Compound, Symmetry, Theory, Volume per atom [Å^3/atom]
CsCl-type CuY, -, r2SCAN, 21
Rb3Li2I5, Immm, r2SCAN, 39
scandium arsenate, No. 60, r2SCAN, 11
In2AlCo5, No. 139, PBEsol, 13